rhombohedral Y2Mn3Ni in R-3m
functional: DFT-r2SCAN
formation energy: -0.1 eV per atom

rhombohedral Al3VO6 in R3
functional: r²SCAN+U
formation energy: -3.1 eV per atom

trigonal Pb3Sn2GeTe6 in P-3m1
functional: r²SCAN+rVV10
formation energy: -0.3 eV per atom

tetragonal TiTa2O6 in P42/mnm
functional: r²SCAN+U+rVV10
formation energy: -3.1 eV per atom

LiLu(NO3)4 in I-4
functional: DFT-HSE06
formation energy: -0.9 eV per atom

ScPS4 in Cmc21
functional: DFT-r2SCAN
formation energy: -1.1 eV per atom

orthorhombic W2Ge in Pmma
functional: DFT-r2SCAN
formation energy: 0.1 eV per atom

monoclinic AuGa3O6 in P21/m
functional: DFT-r2SCAN
formation energy: -1.6 eV per atom

monoclinic PtZrIrS5 in P2/m
functional: r²SCAN+rVV10
formation energy: -0.9 eV per atom

monoclinic BaLa2MnO6 in Cm
functional: r²SCAN+U
formation energy: -3.0 eV per atom

orthorhombic MgSiTeO5 in Cmcm
functional: r²SCAN+rVV10
formation energy: -2.2 eV per atom

BiAlO3 in Pcca
functional: DFT-r2SCAN
formation energy: -2.3 eV per atom

trigonal MnCuZnP2 in P3m1
functional: r²SCAN+rVV10
formation energy: -0.3 eV per atom

hexagonal In2W3N6 in P63/mcm
functional: DFT-r2SCAN
formation energy: -0.3 eV per atom

cubic Sr3NiO4 in I-43m
functional: r²SCAN+U
formation energy: -2.4 eV per atom

orthorhombic La2CoSb3 in Ibca
functional: r²SCAN+rVV10
formation energy: -1.0 eV per atom

triclinic Na2MoO3(O2) in P1, spin polarisation off
functional: r²SCAN+rVV10
formation energy: -1.8 eV per atom

NiGe6 in P-3m1, no spin
functional: DFT-r2SCAN
formation energy: 0.0 eV per atom

monoclinic FeZrF7 in P21
functional: r²SCAN+U+rVV10
formation energy: -3.4 eV per atom

trigonal Y2AgNiO5 in P3
functional: r²SCAN+U
formation energy: -2.5 eV per atom

Sc2WTe5 in P-1
functional: r²SCAN+rVV10
formation energy: -0.9 eV per atom

beta-Fe4Se5
functional: r²SCAN+rVV10
formation energy: -0.4 eV per atom

triclinic CoAu2Te5 in P-1
functional: r²SCAN+rVV10
formation energy: -0.1 eV per atom

trigonal InGe2 in P-3m1
functional: DFT-r2SCAN
formation energy: 0.0 eV per atom

orthorhombic Co3ZrO5 in Pca21
functional: r²SCAN+U
formation energy: -2.1 eV per atom

monoclinic Sn3Se5 in Pm
functional: r²SCAN+rVV10
formation energy: -0.4 eV per atom

tetragonal ordered Sr0.4Ca0.6O in P4/nmm
functional: DFT-r2SCAN
formation energy: -3.1 eV per atom

trigonal CaMn2Co5 in P-3m1
functional: DFT-r2SCAN
formation energy: -0.1 eV per atom

half-Heusler MnCoSb in F-43m
functional: DFT-r2SCAN
formation energy: -0.1 eV per atom

rhombohedral elemental antimony in R-3m
functional: r²SCAN+D4
formation energy: 0.0 eV per atom
observed: Sb (amorphous, IV, explosive): formation enthalpy = 2.54 kcal/mol (298 K, relative to crystalline Sb III)

Sr2LaAlO5 in C2, no spin
functional: r²SCAN+U
formation energy: -3.4 eV per atom

triclinic GaSi3 in P-1
functional: DFT-r2SCAN
formation energy: 0.0 eV per atom